DFT results

monoclinic AgMgZnF₅ (C2/c); DFT-HSE06; calculated band gap 4.18 eV
Pb2CdZnBr8 (I-4); r²SCAN+rVV10; calculated band gap 3.62 eV
tetragonal Co₃Cu₄ (I4/mmm); DFT-r2SCAN; calculated band gap 0.00 eV
monoclinic BiMo₂O₇(O₃) (P2₁/m); DFT-HSE06; calculated band gap 3.20 eV
monoclinic Zr₆Ga₂C (P2₁/c); DFT-r2SCAN; calculated band gap 0.00 eV
cubic Hg₃ZnS₄ (P4̄3m); DD-RSH-CAM with spin-orbit coupling; calculated band gap 1.27 eV
monoclinic SnP₂S₇ (C2); HSE06+D3; calculated band gap 2.51 eV
tetragonal GeAs₂Te₄ (P4₂/m); r²SCAN+rVV10; calculated band gap 0.61 eV
orthorhombic molybdenum monocarbide (MoC) (Immm); DFT-PBEsol; calculated band gap 0.00 eV; vs experimental value: MoC (phase not stated): band gap 0 eV (a metal, no gap)
orthorhombic YHf₂ZrN₅ (Cmcm); r²SCANh; calculated band gap 1.11 eV
AgTaSiO5 (C2/c); DFT-HSE06; calculated band gap 4.26 eV
tetragonal Ba₂Y₂Sc₆In₂Al₂O₃ (I4/mmm); DFT-r2SCAN; calculated band gap 0.00 eV